Simulation summary

10 µm of 3C-GaN, doped to 7e15 cm⁻³ / PBE electron-phonon scattering with PBE bands corrected to HSE06, in an energy-diffusion equation / electrons' drift velocity at breakdown 1.10 10⁷ cm/s
14 um 3C-C with 2E15/cm3 doping / PBE electron-phonon scattering with PBE bands corrected to HSE06, in an energy-diffusion equation / electrons' drift velocity at breakdown 1.79 10⁷ cm/s
4H-Al3GaN4 (thickness 4 µm, doping 2e15 cm⁻³) / PBE electron-phonon scattering with PBE bands corrected to HSE06, in an energy-diffusion equation / electrons' drift velocity at breakdown 0.666 10⁷ cm/s
10 µm of 4H-BN, doped to 5e16 cm⁻³ / PBE electron-phonon scattering with PBE bands corrected to HSE06, in an energy-diffusion equation / electrons' drift velocity at breakdown 0.916 10⁷ cm/s
0.8 µm of In4AsP3, doped to 1e15 cm⁻³ / PBE phonon scattering with HSE06-matched bands in an energy-diffusion equation / electrons' drift velocity at breakdown 0.512 10⁷ cm/s
Al2Ga2As3Sb region 1.12 µm thick with a doping level of 1 × 10¹⁵ cm⁻³ / PBE phonon scattering with HSE06-matched bands in an energy-diffusion equation / electrons' drift velocity at breakdown 0.491 10⁷ cm/s
GaAs region 0.6 µm thick with a doping level of 1 × 10¹⁵ cm⁻³ / PBE phonon scattering with HSE06-matched bands in an energy-diffusion equation / electrons' drift velocity at breakdown 0.511 10⁷ cm/s
3C-BP (14 µm thick, doping 2e15 cm⁻³) / PBE electron-phonon scattering with PBE bands corrected to HSE06, in an energy-diffusion equation / electrons' drift velocity at breakdown 1.34 10⁷ cm/s
Al3GaSb4 region 1.45 µm thick with a doping level of 1 × 10¹⁵ cm⁻³ / PBE phonon scattering with HSE06-matched bands in an energy-diffusion equation / electrons' drift velocity at breakdown 0.467 10⁷ cm/s